Simulation summary

When three-step thermal Ir ALD on Ir(111) (Ir(Me-amd)(CO)2 → HI → H2) (doses: 10 Pa for 2 s then 100 Pa for 10 s then 100 Pa for 10 s, with 5 s purges, Me-amd: N,N'-dimethylacetamidinate) is calculated with a mean-field microkinetic model on r2SCAN+rVV10//rev-vdW-DF2 (worse than guessing on published processes) (remark: this model missed its lab check; the model has no sink for the precursor's carbon, so any that stays limits growth; unlimited, CVD-like growth from an endless supply of gas, with solid C favoured), the net GPC (Ir, 400 °C) is 33 atoms/nm².
We ran a mean-field microkinetic model on r2SCAN+rVV10//rev-vdW-DF2 (worse than guessing on published processes) on thermal IrSi ALD on IrSi(011) (Si termination, b < a < c) with Ir(acac)3 precursor followed by Si2H6 co-reactant (doses: 10 Pa for 2 s then 100 Pa for 10 s, with 5 s purges, acac: acetylacetonate) (remark: this model missed its lab check; growth from the precursor alone may be false; the model has no sink for the precursor's carbon, so any that stays limits growth; no growth of IrSi, with solid SiO2 favoured; that may be false, as this functional puts deposition too far uphill) and found that its net GPC (Ir, 200 °C) is 0.00 atoms/nm², its net GPC (Si, 200 °C) is 0.00 atoms/nm², its net GPC (Ir, 300 °C) is 0.076 atoms/nm² and its net GPC (Si, 300 °C) is 0.13 atoms/nm².